## InGa2Al3P6 in P3m1, neutral P vacancy (next to 3 Al and 1 Ga), 48-atom cell, from the pure elements
r²SCAN+rVV10 results
formation energy E_f: 4.36 eV

## YPt2Cu2 in I4/mmm, neutral Pt-on-Cu antisite, 25-atom cell, from the pure elements
PBEsol results
formation energy E_f: -0.19 eV

## Sb2SnSe5 in P1, neutral Se vacancy (site 2 of 5), 32-atom cell, from the pure elements
MACE-MPA-0+D3(BJ) (machine-learned potential) results
formation energy E_f: 1.09 eV

## Mo2Hf2C3 in P-1, triclinic, neutral C vacancy defect (next to 4 Hf and 2 Mo), relative to the pure elements, supercell of 35 atoms
r²SCAN results
formation energy E_f: 1.77 eV

## La2Au3Al4Ge in P-4m2, neutral La interstitial, 30-atom cell, from the pure elements
r²SCAN+D3(BJ)+SOC results
remark: doubtful: it includes the strain energy of another functional's geometry
formation energy E_f: 2.92 eV

## In6PAs5 in R3, rhombohedral, neutral As vacancy defect (site 3 of 3), relative to the pure elements, supercell of 48 atoms
PET-OMat-S (machine-learned potential) results
formation energy E_f: 2.23 eV

## In8As7Sb in R3, neutral In vacancy (site 4 of 4), 32-atom cell, from the pure elements
r²SCAN+SOC results
remark: doubtful: it includes the strain energy of another functional's geometry
formation energy E_f: 2.25 eV

## Pt4CaP2 in P42/mnm, tetragonal, neutral Pt vacancy defect, relative to the pure elements, supercell of 28 atoms
PBEsol results
formation energy E_f: 0.72 eV

## Ag4BiSb in F-43m, neutral Bi-on-Sb antisite, 48-atom cell, from the pure elements
MACE-MPA-0 (machine-learned potential) results
formation energy E_f: -0.30 eV

## Ga3BAs4 in P1, triclinic, neutral As vacancy defect (site 1 of 4), relative to the pure elements, supercell of 32 atoms
r²SCAN results
formation energy E_f: 3.04 eV

## YPd4Ga8 in C2/m, neutral Ga vacancy (14-fold site), 26-atom cell, from the pure elements
rMS-RPBEl results
remark: doubtful: it includes the strain energy of another functional's geometry
formation energy E_f: 1.14 eV

## Mg3Y3Zn2Al in P31m, neutral Zn vacancy, 27-atom cell, from the pure elements
LDA results
remark: doubtful: it includes the strain energy of another functional's geometry
formation energy E_f: 1.81 eV

## Mg3MnO4 in Cmmm, neutral Mg vacancy (site 2 of 2), 32-atom cell, from the pure elements
HSE06 results
remark: doubtful: it includes the strain energy of another functional's geometry
formation energy E_f: 4.84 eV

## Co5Ti3 in Pbam, orthorhombic, neutral H in an interstitial position, 32-atom cell, Ti-rich growth conditions
r²SCAN+rVV10 results
remark: doubtful: it includes the strain energy of another functional's geometry
formation energy E_f: -0.09 eV

## W3TaS4Se4 in Imm2, orthorhombic, neutral Se on the S site (next to 1 Ta and 2 W), relative to the pure elements, supercell of 24 atoms
HSE06+D3(BJ) results
remark: doubtful: it includes the strain energy of another functional's geometry
formation energy E_f: 0.47 eV

## Al4Ta2Zr in I4/mmm, tetragonal, neutral Zr on the Al site, relative to the pure elements, supercell of 28 atoms
LDA results
remark: doubtful: it includes the strain energy of another functional's geometry
formation energy E_f: 1.43 eV

## InGa3NAs3 in Pm, neutral Ga vacancy (next to 4 As), 32-atom cell, from the pure elements
r²SCAN results
formation energy E_f: 1.94 eV

## Al5Fe in P21/m, monoclinic, neutral Al vacancy defect (site 4 of 4), 36-atom cell, Fe-rich growth conditions
PBEsol results
formation energy E_f: 1.65 eV

## Y2Ge2Bi in P4/mbm, tetragonal, neutral Y on the Bi site, relative to the pure elements, supercell of 30 atoms
LDA results
remark: doubtful: it includes the strain energy of another functional's geometry
formation energy E_f: -1.13 eV

## Sc4SiTe3 in P2/c, monoclinic, neutral Si vacancy defect, relative to the pure elements, supercell of 32 atoms
HSE06 results
remark: doubtful: it includes the strain energy of another functional's geometry
formation energy E_f: 3.51 eV

## PtRhMg6 in C2/m, monoclinic, neutral Rh vacancy defect, relative to the pure elements, supercell of 32 atoms
HSE06 results
remark: doubtful: it includes the strain energy of another functional's geometry
formation energy E_f: 1.72 eV

## Hf2GeSiO8 in Cmmm, neutral O interstitial, 24-atom cell, from the pure elements
r²SCAN results
formation energy E_f: 1.25 eV

## In3AgPtIrY3 in P3, trigonal, neutral In interstitial, relative to the pure elements, supercell of 27 atoms
BEEF-vdW results
remark: doubtful: it includes the strain energy of another functional's geometry
formation energy E_f: 2.68 eV

## K2FeCuC6N6 in P-1, neutral N vacancy (site 3 of 3), 32-atom cell, from the pure elements
MS0 results
remark: doubtful: it includes the strain energy of another functional's geometry
formation energy E_f: 4.29 eV

## Ga2InP3 in R3, rhombohedral, neutral P on the Ga site (site 1 of 2), relative to the pure elements, supercell of 24 atoms
PBEsol+D3 results
remark: doubtful: it includes the strain energy of another functional's geometry
formation energy E_f: 2.26 eV

## Bi4Ba3O12 in Im-3, cubic, neutral Bi vacancy defect, relative to the pure elements, supercell of 38 atoms
r²SCAN results
remark: doubtful
formation energy E_f: 7.04 eV

## Ga5RuHf in P4/mmm, tetragonal, neutral C in an interstitial position, relative to the pure elements, supercell of 28 atoms
PBEsol results
formation energy E_f: 1.49 eV

## TaKO3 in C2/c, monoclinic, neutral Ta vacancy defect (6-fold site), relative to the pure elements, supercell of 40 atoms
PET-OMat-S (machine-learned potential) results
formation energy E_f: 11.40 eV

## Tl2CO3 in C2/m, monoclinic, neutral O interstitial, relative to the pure elements, supercell of 36 atoms
HSE06 results
remark: doubtful: it includes the strain energy of another functional's geometry
formation energy E_f: 0.57 eV

## Sn2AuPd9 in P4/mmm, tetragonal, neutral Pd vacancy defect (site 1 of 4), relative to the pure elements, supercell of 24 atoms
PET-MAD-S 1.6 (machine-learned potential) results
formation energy E_f: 1.33 eV

## PdCuAl2 in P4/mmm, neutral Cu-on-Pd antisite, 32-atom cell, from the pure elements
PBEsol results
formation energy E_f: 1.50 eV

## GaCd2CuTe4 in I-42m, tetragonal, neutral Cd vacancy defect, relative to the pure elements, supercell of 32 atoms
PET-OMat-S+D3(BJ) (machine-learned potential) results
formation energy E_f: 1.44 eV